Task: estimate the PET-OMAD, anharmonic (SCPH), on a structure that the potential relaxed and DFT didn't result for AgPN2 in I-42d (temperature: 300).
Answer: σ^A (300 K, SCPH, MLIP, no zero-point motion) 0.16

Task: estimate the PET-MAD, anharmonic (SCPH), on a structure that the potential relaxed and DFT didn't result for Ca2LaGa3ZrSi2O14 in C2 (temperature: 300).
Answer: σ^A (300 K, SCPH, MLIP, no zero-point motion) 0.20